Computed values

When InLaPtRh [P-3m1] is calculated with r2SCAN meta-GGA, the mean Bader charge on lanthanum atoms is 1.54 e, the mean Bader charge on rhodium atoms is -0.86 e, the mean Bader charge on platinum atoms is -1.13 e and the mean Bader charge on indium atoms is 0.44 e.

When CuGa3V12 [Pmmm] is calculated with r2SCAN meta-GGA, the mean Bader charge on vanadium atoms is 0.41 e, the mean Bader charge on copper atoms is -1.28 e and the mean Bader charge on gallium atoms is -1.20 e.

When Mg4Rh5Ga [P4/mmm] is calculated with r2SCAN meta-GGA, the mean Bader charge on magnesium atoms is 1.59 e, the mean Bader charge on rhodium atoms is -1.39 e and the mean Bader charge on gallium atoms is 0.60 e.

We ran r2SCAN meta-GGA on Cu2CoSiS4 [Pmn21] and found that its mean Bader charge on copper atoms is 0.55 e, its mean Bader charge on cobalt atoms is 0.92 e, its mean Bader charge on silicon atoms is 2.61 e and its mean Bader charge on sulfur atoms is -1.16 e.